{"formula": "(110) tetragonal KAlO2 surface", "sg": "I-42d, tetragonal", "xc": "r2SCAN+rVV10", "surface energy per unit area [J/m2]": 1.5}
{"formula": "tetragonal NaTaN2", "sg": "I-42d, tetragonal", "case": "neutral tantalum-site vacancy, Ta-rich", "xc": "r2SCAN", "E_form [eV]": 10.2}
{"formula": "orthorhombic CrWO4", "sg": "Cmmm, orthorhombic", "xc": "r2SCAN", "mass density [g/cm^3]": 7.92, "decomposition energy (negative if stable) [meV per atom]": 42, "cohesive energy of the solid [eV atom⁻¹]": 6.11}
{"formula": "(102) orthorhombic Dy2SbSe surface", "sg": "Pmmn, orthorhombic", "xc": "r2SCAN+rVV10", "workfunction [eV]": 3.2}
{"formula": "orthorhombic SrRh3Si2", "sg": "Imma, orthorhombic", "xc": "r2SCAN", "cell volume per atom [Å^3/atom]": 16}
{"formula": "(10-11) rhombohedral GaAl4Sb5 surface", "sg": "R3m, rhombohedral", "xc": "r2SCAN", "remark": "may be polar", "surface energy per unit area [J/m2]": 0.8}
{"formula": "monoclinic MnRuAs2", "sg": "P21/m, monoclinic", "xc": "r2SCAN", "cell volume per atom [Å^3/atom]": 16}
{"formula": "orthorhombic LiCu2PSe4", "sg": "Pmn21, orthorhombic", "xc": "r2SCAN+rVV10", "mass density [g/cm^3]": 4.77, "decomposition energy (negative if stable) [meV per atom]": 15, "cohesive energy of the solid [eV atom⁻¹]": 3.46}
{"formula": "W3Mo", "sg": "Fm-3m", "case": "dilute In solute", "xc": "r2SCAN", "enthalpy of solution of In [eV]": 1.49, "In solution enthalpy at saturation [eV]": 1.56, "ΔV per In atom [Å^3]": 3.5}
{"formula": "4H-Ge", "xc": "HSE06 with spin-orbit coupling where it matters, at 300 K", "HSE06 hole DOS mass [m_e]": 0.25}
{"formula": "monoclinic Ba2Zr3S8", "sg": "C2/m, monoclinic", "xc": "HSE06", "calculated smallest direct band-gap energy Eg,dir [eV]": 2.03, "calculated band gap with SOC [eV]": 1.76}
{"formula": "tetragonal BaLa2MgO5", "sg": "I4/mcm, tetragonal", "xc": "r2SCAN+rVV10", "shear modulus [GPa]": 64, "Young's modulus [GPa]": 162}
{"formula": "orthorhombic ThRu2B2", "sg": "Fddd, orthorhombic", "xc": "r2SCAN", "total magnetic moment per atom [μ_B/atom]": 0.0}
{"formula": "monoclinic AgMg2InSe4", "sg": "Cm, monoclinic", "case": "hydrogen interstitial", "xc": "the study of a defect (r2SCAN+rVV10, against HSE06's band edges)", "defect formation energy at mid-gap under the most favorable growth conditions [eV]": 1.26}
{"formula": "orthorhombic HfZr4N6", "sg": "Cmcm, orthorhombic", "case": "dilute-limit O incorporation", "xc": "r2SCAN", "E_sol(O_N) [eV]": -3.78, "ΔH_sol(O on N site) at saturation [eV]": 0.46, "relaxation volume of O on the N site [Å^3]": -0.4}
{"formula": "tetragonal KYCu2O4", "sg": "P4/mmm, tetragonal", "xc": "r2SCAN", "formation enthalpy [eV atom⁻¹]": -1.9}
{"formula": "orthorhombic Cr11Si24Sb", "sg": "F222, orthorhombic", "xc": "r2SCANh", "max. atomic moment [Bohr magnetons]": 0.68, "μ_0M_s [T]": 0.03}
{"formula": "monoclinic Na2Mo3Te3O16", "sg": "C2, monoclinic", "xc": "r2SCAN", "formation enthalpy [eV atom⁻¹]": -1.7}
{"formula": "monoclinic LiBeN", "sg": "P21/c, monoclinic", "xc": "r2SCAN", "bulk modulus [GPa]": 99}
{"formula": "monoclinic Bi3SbS6", "sg": "P21/m, monoclinic", "xc": "HSE06", "calculated smallest direct band-gap energy Eg,dir [eV]": 1.64, "calculated band gap with SOC [eV]": 1.22}
{"formula": "monoclinic Co3Ni8", "sg": "C2/m, monoclinic", "xc": "r2SCAN", "mass density [g/cm^3]": 9.23, "decomposition energy (negative if stable) [meV per atom]": 10, "cohesive energy of the solid [eV atom⁻¹]": 4.68, "total DOS at the Fermi energy [per eV per atom]": 0.84}
{"formula": "KCu2VS4", "sg": "Ama2", "xc": "r2SCAN", "ε∞ (r2SCAN)": 5.59}
{"formula": "(101) orthorhombic ScNiSi surface", "sg": "Pnma, orthorhombic", "case": "no spin", "xc": "r2SCAN", "workfunction [eV]": 3.3}
{"formula": "BaSn2P2", "sg": "R-3m", "case": "(0001) surface", "xc": "the study of adsorption in HSE06 (starting from r2SCAN+rVV10's structures)", "remark": "at this coverage", "HSE06-calculated hydrogen adsorption energy ΔE_H [eV]": 1.01}
{"formula": "hexagonal Y4SnN3", "sg": "P63/mmc, hexagonal", "xc": "r2SCAN+rVV10", "mass density [g/cm^3]": 6.13, "decomposition energy (negative if stable) [meV per atom]": 34, "cohesive energy of the solid [eV atom⁻¹]": 6.12, "total DOS at the Fermi energy [per eV per atom]": 0.16}
{"formula": "(01-11) trigonal Hf2(CN2)N2 surface", "sg": "P-3m1, trigonal", "xc": "r2SCAN+rVV10", "ionization energy [eV]": 5.8}
{"formula": "cubic Hg27NS26", "sg": "F-43m, cubic", "xc": "HSEsol", "mass density [g/cm^3]": 7.83, "decomposition energy (negative if stable) [meV per atom]": 69}
{"formula": "(100) cubic LiInAl4S8 surface", "sg": "F-43m, cubic", "xc": "r2SCAN", "remark": "may be polar", "surface energy per unit area [J/m2]": 0.5}
{"formula": "GdIrCu", "sg": "Pnma", "xc": "r2SCAN", "formation enthalpy [eV atom⁻¹]": -0.5}
{"formula": "CaZnSi2O6 clinopyroxene", "xc": "an estimate of Ce³⁺'s light (r2SCAN+U ΔSCF and a learned potential's force constants, scaled to measurement)", "est. Ce(III) 5d-to-4f transition energy in emission [eV]": 3.52}
{"formula": "orthorhombic LiSr2Ge3", "sg": "Fmmm, orthorhombic", "xc": "r2SCAN", "formation enthalpy [eV atom⁻¹]": -0.6}
{"formula": "tetragonal Ba8ZrNb19O36", "sg": "P4/mmm, tetragonal", "xc": "r2SCAN", "mass density [g/cm^3]": 6.82, "decomposition energy (negative if stable) [meV per atom]": 2, "cohesive energy of the solid [eV atom⁻¹]": 6.70, "total DOS at the Fermi energy [per eV per atom]": 0.14}